DFT results

Task: estimate the HSE06+D3(BJ) result for a single sulfur vacancy close to the hBN/1L MoS2 heterointerface (1.5 Å into the monolayer MoS2 from interface 2, at a site bonded to 3 Mo) (remark: one site in one model; one charge is only metastable; not converged with the cell's size; a broken-symmetry spin state; this method missed its lab check).
Answer: vertical level above valence band of monolayer MoS2 (charge -1 to -2) 2.30 eV, structural relaxation energy after vertical charging, q = -1 to q = -2 0.09 eV, vertical level above valence band of monolayer MoS2 (charge -2 to -1) 2.12 eV, structural relaxation energy after vertical charging, q = -2 to q = -1 0.08 eV and configuration-coordinate difference ΔQ between the -1 and -2 charge states 3.3 amu^½ Å

Task: estimate the HSE06+D3(BJ) result for a singly coordinated O bonded to one Al near the a-Al2O3/monolayer MoS2 interface (0.3 Å into the amorphous Al2O3 from interface 2) (remark: one site in one model; a metastable level; includes a wider rearrangement of the stack; the carrier is trapped on other atoms nearby; not converged with the cell's size; this method missed its lab check; includes rebonding).
Answer: vertical level above valence band of monolayer MoS2 (charge 0 to +1) 1.10 eV, structural relaxation energy after vertical charging, q = 0 to q = +1 0.68 eV and configuration-coordinate difference ΔQ between the +1 and 0 charge states 21.5 amu^½ Å

Q: What does HSE06+D3(BJ) give for an S vacancy near the interface of amorphous SiO2 on single-layer MoS2 (1.5 Å into the monolayer MoS2 from interface 2, at a site bonded to 3 Mo) (remark: one site in one model; the defect moves or rebonds away from this site; not converged with the cell's size; this method missed its lab check)?
A: The vertical level above valence band of monolayer MoS2 (charge +1 to 0) is 0.42 eV, the structural relaxation energy after vertical charging, q = +1 to q = 0 is 0.23 eV and the configuration-coordinate difference ΔQ between the +1 and 0 charge states is 7.3 amu^½ Å.

Q: What does HSE06+D3(BJ) give for an S vacancy near the interface of amorphous HfO2 on monolayer MoS2 (1.5 Å into the monolayer MoS2 from interface 2, at a site bonded to 3 Mo) (remark: one site in one model; a broken-symmetry spin state; this method missed its lab check)?
A: The vertical level above valence band of monolayer MoS2 (charge 0 to -1) is 1.69 eV, the structural relaxation energy after vertical charging, q = 0 to q = -1 is 0.24 eV, the vertical level above valence band of monolayer MoS2 (charge -1 to 0) is 1.23 eV, the structural relaxation energy after vertical charging, q = -1 to q = 0 is 0.22 eV and the configuration-coordinate difference ΔQ between the 0 and -1 charge states is 6.0 amu^½ Å.